Computed values

Task: estimate the PBEsol on rescaled r2SCAN geometries result for C migration by the interstitial mechanism in ZrSi2 (space group Cmcm) (remark: not checked against measurements; the barrier within one plane is at rougher settings; one hop wasn't confirmed by a DFT saddle, so a barrier may be higher).
Answer: classical (010) in-plane migration barrier (no ZPE) 1.20 eV and diffusion barrier in the (010) plane with r2SCAN zero-point correction 1.16 eV